{"formula": "α-cristobalite SiO2(101) with 4.9 single silanols per nm²", "case": "reaction O-Zr(NEtMe)2(OH)* + H2O → O-Zr(NEtMe)(OH)2* + HNEtMe (co-reactant's ligand exchange; following O-H* + Zr(NEtMe)4 → O-Zr(NEtMe)3* + HNEtMe and then O-Zr(NEtMe)3* + H2O → O-Zr(NEtMe)2(OH)* + HNEtMe; the grafted Zr is bonded to one O and one OH of the surface), 1.63 nm² cell", "xc": "transition-state theory on RPBE//r²SCAN+rVV10", "remark": "r2SCAN+rVV10 missed its lab check on barriers", "log10 of the rate of crossing the barrier in s⁻¹ (from the gas at 1 Torr, per free site, 300 °C)": -1.0, "log10 of the rate of crossing the barrier in s⁻¹ (from the gas at 1 Torr, per free site, 400 °C)": -0.7, "log10 of the rate constant of crossing the barrier in s⁻¹ (from the adsorbed state, 100 °C)": 4.0, "log10 of the rate constant of crossing the barrier in s⁻¹ (from the adsorbed state, 200 °C)": 5.6, "log10 of the rate constant of crossing the barrier in s⁻¹ (from the adsorbed state, 300 °C)": 6.7, "log10 of the rate constant of crossing the barrier in s⁻¹ (from the adsorbed state, 400 °C)": 7.4}
{"formula": "Si(111), with one H on each top Si atom", "case": "etch step (*Si)SiI3 + HF(g) → *SiH + SiI3F(g) (HF breaking the last Si-Si back bond), 1.15 nm² cell", "xc": "transition-state theory on rev-vdW-DF2//r²SCAN+rVV10", "remark": "r2SCAN+rVV10 missed its lab check on barriers; a lower path may exist", "log10 of the rate of crossing the barrier in s⁻¹ (from the gas at 1 Torr, per free site, 25 °C)": -23.6, "log10 of the rate of crossing the barrier in s⁻¹ (from the gas at 1 Torr, per free site, 250 °C)": -12.3, "log10 of the rate of crossing the barrier in s⁻¹ (from the gas at 1 Torr, per free site, 600 °C)": -6.1, "log10 of the rate constant of crossing the barrier in s⁻¹ (from the adsorbed state, 25 °C)": -18.2, "log10 of the rate constant of crossing the barrier in s⁻¹ (from the adsorbed state, 250 °C)": -5.5}
{"formula": "H-covered Ge(110) with one adatom bound to each topmost Ge", "case": "etch step (*Ge)(*GeH)2GeF + H2O(g) → (*GeH)2GeF(OH) + *GeH (H2O breaking the Ge-Ge back bond), supercell cross-section 1.36 nm²", "xc": "transition-state theory on r²SCAN+rVV10", "remark": "this method missed its lab check on barriers", "log10 of the rate of crossing the barrier in s⁻¹ (from the gas at 1 Torr, per free site, 25 °C)": -14.9, "log10 of the rate of crossing the barrier in s⁻¹ (from the gas at 1 Torr, per free site, 250 °C)": -7.5, "log10 of the rate of crossing the barrier in s⁻¹ (from the gas at 1 Torr, per free site, 600 °C)": -3.4, "log10 of the rate constant of crossing the barrier in s⁻¹ (from the adsorbed state, 25 °C)": -10.5, "log10 of the rate constant of crossing the barrier in s⁻¹ (from the adsorbed state, 250 °C)": -1.3, "log10 of the rate constant of crossing the barrier in s⁻¹ (from the adsorbed state, 600 °C)": 3.6}
{"formula": "β-Si3N4(0001) with respective NH2 and NH surface densities of 6.0 and 6.0 nm⁻²", "case": "reaction Ta-N-H* + AlMe3 → Ta-N-AlMe2* + CH4 (next cycle's ligand exchange; following N-H* + TaCl5 → N-TaCl4* + HCl and then N-TaCl4* + NH3 → N-TaCl3(NH2)* + HCl and then N-TaCl3(NH2)* + NH3 → N-TaCl2(NH2)2* + HCl and then N-TaCl2(NH2)2* + NH3 → N-TaCl(NH2)3* + HCl and then N-TaCl(NH2)3* + NH3 → N-Ta(NH2)4* + HCl; the grafted Ta is bonded to one NH of the surface), slab area 1.50 nm² per cell", "xc": "transition-state theory on rev-vdW-DF2//r²SCAN+rVV10", "remark": "r2SCAN+rVV10 missed its lab check on barriers", "log10 of the rate of crossing the barrier in s⁻¹ (from the gas at 1 Torr, per free site, 300 °C)": 1.6, "log10 of the rate of crossing the barrier in s⁻¹ (from the gas at 1 Torr, per free site, 400 °C)": 1.2}
{"formula": "OH/H-terminated Si0.5Ge0.5(100) (OH on Si and H on Ge in each dimer, alternating sides of the row)", "case": "etch step (*Ge)2(*GeH)Si(OH) + HF(g) → (*Ge)2SiF(OH) + *GeH2 (HF breaking the Si-Ge dimer bond), Si site, starting coordination 1 O (1.66 Å) + 3 Ge (2.39, 2.39, 2.46 Å), rupture of the 2.46 Å bond, lateral cell area 1.22 nm²", "xc": "transition-state theory on HSE06-D3(BJ)//r²SCAN+rVV10", "remark": "r2SCAN+rVV10 missed its lab check on barriers; one random arrangement of the alloy", "log10 of the rate of crossing the barrier in s⁻¹ (from the gas at 1 Torr, per free site, 25 °C)": -15.6, "log10 of the rate of crossing the barrier in s⁻¹ (from the gas at 1 Torr, per free site, 250 °C)": -7.7, "log10 of the rate of crossing the barrier in s⁻¹ (from the gas at 1 Torr, per free site, 600 °C)": -3.4, "log10 of the rate constant of crossing the barrier in s⁻¹ (from the adsorbed state, 25 °C)": -14.2, "log10 of the rate constant of crossing the barrier in s⁻¹ (from the adsorbed state, 250 °C)": -2.4, "log10 of the rate constant of crossing the barrier in s⁻¹ (from the adsorbed state, 600 °C)": 3.9}
{"formula": "fluorinated α-Al2O3 (0001) surface with an F coverage of 10.2 nm⁻²", "case": "ligand transfer F* + B(CH3)3 → CH3* + BF(CH3)2, which hands CH3 to a top Al atom (originally bonded to 2 O and 2 F), 1.37 nm^2 surface supercell", "xc": "transition-state theory on HSE06-D3(BJ)//r²SCAN+rVV10", "remark": "r2SCAN+rVV10 missed its lab check on barriers; the products lie above the transition state; the starting site has a lower form", "log10 of the rate of crossing the barrier in s⁻¹ (from the gas at 1 Torr, per free site, 150 °C)": -1.0, "log10 of the rate of crossing the barrier in s⁻¹ (from the gas at 1 Torr, per free site, 250 °C)": -0.8, "log10 of the rate of crossing the barrier in s⁻¹ (from the gas at 1 Torr, per free site, 350 °C)": -0.6, "log10 of the rate constant of crossing the barrier in s⁻¹ (from the adsorbed state, 150 °C)": 7.6, "log10 of the rate constant of crossing the barrier in s⁻¹ (from the adsorbed state, 250 °C)": 8.4, "log10 of the rate constant of crossing the barrier in s⁻¹ (from the adsorbed state, 350 °C)": 8.9}
{"formula": "θ-TaN(0001) capped by a complete NH layer in place of the next N plane", "case": "reaction N-Ta(NMe2)4* + N → N-Ta(NMe2)3(NMeCH2)* + NH (hydrogen abstraction by a radical; following N-H* + Ta(NMe2)5 → N-Ta(NMe2)4* + HNMe2; the grafted Ta is bonded to one N of the surface), periodic surface cell, 0.89 nm²", "xc": "transition-state theory on r²SCAN+rVV10", "remark": "not checked against measurements; its electronic state is in doubt", "log10 of the rate of crossing the barrier in s⁻¹ (from the gas at 1 Torr, per free site, 100 °C)": 2.3, "log10 of the rate of crossing the barrier in s⁻¹ (from the gas at 1 Torr, per free site, 200 °C)": 2.8, "log10 of the rate of crossing the barrier in s⁻¹ (from the gas at 1 Torr, per free site, 300 °C)": 3.2, "log10 of the rate of crossing the barrier in s⁻¹ (from the gas at 1 Torr, per free site, 400 °C)": 3.5}
{"formula": "(001)-oriented In0.5Ga0.5P (2×2 surface, H-covered)", "case": "reaction Zn(C2H5)2(g) + H* → ZnC2H5* + C2H6(g) (exchange with a surface group; the molecule's C atom bonds to the surface group's H atom, and the rest of the molecule stays on the surface) at a surface P atom, singly H-terminated dimers, 1.28 nm² in-plane cell", "xc": "transition-state theory on r²SCAN+rVV10", "remark": "not checked against measurements; one random arrangement of the alloy", "log10 of the rate of crossing the barrier in s⁻¹ (from the gas at 1 Torr, per free site, 400 °C)": 1.5, "log10 of the rate of crossing the barrier in s⁻¹ (from the gas at 1 Torr, per free site, 550 °C)": 1.5, "log10 of the rate of crossing the barrier in s⁻¹ (from the gas at 1 Torr, per free site, 700 °C)": 1.6, "log10 of the rate constant of crossing the barrier in s⁻¹ (from the adsorbed state, 400 °C)": 7.6, "log10 of the rate constant of crossing the barrier in s⁻¹ (from the adsorbed state, 550 °C)": 8.5, "log10 of the rate constant of crossing the barrier in s⁻¹ (from the adsorbed state, 700 °C)": 9.2}
{"formula": "clean W(110) slab", "case": "etch step CF4(g) → CF2 (on 1 W) + 2 F (each on 1 W) (CF4 breaking its C-F bond), 1.13 nm^2 surface supercell", "xc": "transition-state theory on rev-vdW-DF2//r²SCAN+rVV10", "remark": "not checked against measurements", "log10 of the rate of crossing the barrier in s⁻¹ (from the gas at 1 Torr, per free site, 25 °C)": -12.9, "log10 of the rate of crossing the barrier in s⁻¹ (from the gas at 1 Torr, per free site, 250 °C)": -5.7, "log10 of the rate of crossing the barrier in s⁻¹ (from the gas at 1 Torr, per free site, 600 °C)": -1.6, "log10 of the rate constant of crossing the barrier in s⁻¹ (from the adsorbed state, 25 °C)": -4.8}
{"formula": "adsorbate-free anatase TiO2(001)", "case": "etch step CF3I(g) → CF3 (on 1 O and 1 Ti) + I (on 1 Ti), with the surface's Ti-O parted (CF3I breaking its C-I bond), 1.28 nm^2 surface supercell", "xc": "transition-state theory on rev-vdW-DF2//r²SCAN+rVV10", "remark": "not checked against measurements; the surface is metastable, as it has a lower form", "log10 of the rate of crossing the barrier in s⁻¹ (from the gas at 1 Torr, per free site, 250 °C)": -8.7, "log10 of the rate of crossing the barrier in s⁻¹ (from the gas at 1 Torr, per free site, 600 °C)": -4.4, "log10 of the rate constant of crossing the barrier in s⁻¹ (from the adsorbed state, 25 °C)": -16.8, "log10 of the rate constant of crossing the barrier in s⁻¹ (from the adsorbed state, 250 °C)": -4.1, "log10 of the rate constant of crossing the barrier in s⁻¹ (from the adsorbed state, 600 °C)": 2.6}
{"formula": "otherwise H-terminated Ge(001)-(2×1)", "case": "reaction SiH3CH3(g) → SiH2CH3* + H* (dissociative adsorption; SiH2CH3 goes to the Ge atom and H to the Sn atom) at the two atoms of one dimer (bare Ge and bare Sn), periodic surface cell, 2.56 nm²", "xc": "transition-state theory on HSE06-D3(BJ)//r²SCAN+rVV10", "remark": "r2SCAN+rVV10 missed its lab check on barriers", "log10 of the rate of crossing the barrier in s⁻¹ (from the gas at 1 Torr, per free site, 300 °C)": -2.1, "log10 of the rate of crossing the barrier in s⁻¹ (from the gas at 1 Torr, per free site, 400 °C)": -1.4, "log10 of the rate of crossing the barrier in s⁻¹ (from the gas at 1 Torr, per free site, 500 °C)": -1.0, "log10 of the rate constant of crossing the barrier in s⁻¹ (from the adsorbed state, 300 °C)": 3.6, "log10 of the rate constant of crossing the barrier in s⁻¹ (from the adsorbed state, 400 °C)": 4.9, "log10 of the rate constant of crossing the barrier in s⁻¹ (from the adsorbed state, 500 °C)": 5.9}